DFT results

Compound	Space group	System	Theory	Result
HgZnSSe	R3m	(112̄0) surface, film 4.0 angstroms in thickness	DFT-PBEsol	electron affinity 3.9 eV
CaCl2	P42/mnm	(101) surface, 6.9 Å film	hybrid DFT (HSE06)	surface energy 0.3 J/m²
YPt3Ni2	P6/mmm	-	hybrid DFT (HSE06)	density of states within about 0.4 eV of the Fermi level 0.608 states/eV per atom
Hf2Ge	I4/mcm	Be substituting for Ge, 1 in 8	DFT (r2SCAN)	density of states within about 0.4 eV of the Fermi level 0.543 states/eV per atom
MgRh₂Zn₂	P4/mbm	-	hybrid DFT (HSE06)	density of states within about 0.2 eV of the Fermi level 0.209 states/eV per atom
Co₅Pt₄	I4/mmm	(110) surface, film 11.1 angstroms in thickness	DFT-PBEsol	density of states within about 0.2 eV of the Fermi level 1.161 states/eV per atom; spin polarisation near the Fermi level -59.78 %; largest spin moment on one atom 1.942 μB
Eu₂MgZnAl₆	C222	-	DFT-PBEsol	bulk modulus 60 GPa
antiperovskite Sr3SnO	Pm-3m	Lu substituting for Sr, 16.7% Lu	DFT (r2SCAN)	mean distance from the doped site to its 2 nearest neighbours 2.246 Å; change in volume per atom -4.091 %